Computed values

At the r2SCAN level, Ta impurity at the (11-22) symmetric tilt boundary with [1-100] tilt axis in hexagonal close-packed Ru (most compressed Ru substitutional site, solute coverage 1/0.95 nm⁻²) (remark: this method missed its lab check) shows an impurity segregation energy with respect to the substitutional position in bulk Ru (negative = attractive) of -0.03 eV.